Within PBE, hexagonal Li3P (+1% (11-20) biaxial strain) is found to have a lattice strain perpendicular to the (11-20) planes of -0.292 %.
HgZnSeTe [#156] (+1.5% (11-20) biaxial strain) was studied in PBEsol, where its lattice strain perpendicular to the (11-20) planes equals -1.395 %.
Sn2Mo2SSe7 [#156] (-1.6% (11-20) biaxial strain) was studied in rev-vdW-DF2, where its lattice strain perpendicular to the (11-20) planes equals 1.070 %.
Within PBEsol, Cu5Zn [P-3m1] (-2.4% biaxial strain in the (11-20) plane) is found to have a lattice strain perpendicular to the (11-20) planes of 2.697 %.